- rutile GeO₂(100) slab [P4₂/mnm, tetragonal]: HSE06, as a correction to r2SCAN+rVV10 HSE06 ionization potential 9.57 eV, EA (HSE06) 5.76 eV
- Bi₂CaO₆(0001) slab [P3̄1m, trigonal]: HSE06, as a correction to r2SCAN+rVV10 HSE06 ionization potential 7.27 eV, E_vac − E_CBM (HSE06, most stable face) 4.61 eV
- CaNaAsO₄(010) slab [Cmcm, orthorhombic]: HSE06, as a correction to r2SCAN+rVV10 HSE06 ionization potential 8.28 eV
- InSbSe3 [Pnma], (001) surface: HSE06, as a correction to r2SCAN+rVV10 HSE06 ionization potential 5.90 eV, E_vac − E_CBM (HSE06, most stable face) 4.41 eV